First-principles data

orthorhombic Al4GaSb5 in Imm2, no. 44, (011) surface, terminated by a half layer of Sb, with Al, Sb, Al, Sb, Al, Sb and Al beneath and, on the other side, terminated by a half layer of Sb, with Ga beneath by r2SCAN+rVV10 → mean surface energy γ 0.98 J/m², mean surface stress (fxx + fyy)/2 (tension positive) 0.6 N/m
hexagonal GeO2, Ge-site Ga by HSE06 → charge-state transition level (3+/0) referenced to the VBM 1.51 eV, charge-state transition level (3+/0) under the CBM 4.09 eV, charge-state transition level (0/-) referenced to the VBM 1.61 eV, charge-state transition level (0/-) under the CBM 3.99 eV
triclinic Ta2Bi4O11 in P-1, no. 2, Ta-on-Bi antisite defect, Wyckoff position 2i (0.25, 0.87, 0.02) by r2SCAN with HSE06 band edges (remark: further charges may be stable) → full width at half maximum of the emission band at 300 K for hole capture at charge +1 0.58 eV
triclinic Ba2P2TeO9 in P-1, no. 2, O-site N, most favourable growth environment for this defect, position 2i, (x, y, z) = (0.47, 0.7, 0.81) by r2SCAN with HSE06 band edges → defect formation energy ΔHD,q (q = +1, EF = EV) 3.01 eV, defect formation energy ΔHD,q (q = 0, EF = EV) 3.99 eV, defect formation energy ΔHD,q (q = -1, EF = EV) 5.60 eV
CsAs2Se3 in Pnma, P on Se's site, site 8d at 0.14 0.01 0.85 by r2SCAN+rVV10 with HSE06 band edges → unpaired-spin count for q = +3 0.00, unpaired-spin count for q = +1 0.00, unpaired-spin count for q = 0 1, unpaired-spin count for q = -1 0.00
BaGa2As2 in P21/c, Ga vacancy, site 4e at 0.44 0.01 0.76 by r2SCAN+rVV10 with HSE06 band edges → full width at half maximum of the emission band at 300 K for hole capture at charge -3 0.30 eV
double perovskite YSr2SbO6, O vacancy, Wyckoff 4e, x = 0.19, y = 0.02, z = 0.27 by r2SCAN with HSE06 band edges (remark: further charges may be stable) → PL FWHM (300 K, electron capture, initial charge +1) 0.71 eV
monoclinic Si2TeSe3 in Cm, no. 8, (40-1) surface, Se-terminated, with Se beneath, from the bulk band edges by r2SCAN+rVV10 → electron affinity χ 4.3 eV
2H-NbSe2 in P63/mmc, dilute Ir solute by r2SCAN+rVV10 (remark: it replaces Nb; with a chemical potential of -2.67 eV for the replaced atom) → E_sol relative to the pure solute element -1.00 eV
monoclinic NbS2Cl2 in C2/m, no. 12 by HSE06 → calculated Eg (1L) 2.72 eV
trigonal Cd2Na14O9 in P-3, no. 147, Cd-site Co by r2SCAN with HSE06 band edges → full width at half maximum of the emission band at 300 K for hole capture at charge 0 0.64 eV
monoclinic HfO2 in P21/c, Al on Hf's site next to S on O's site by r2SCAN (remark: the host may rearrange around Al_Hf–S_O(+5); Al_Hf–S_O(+5) may not be converged; a level of Al_Hf–S_O may be missing) → charge-state transition level (5+/3+) referenced to the VBM 0.07 eV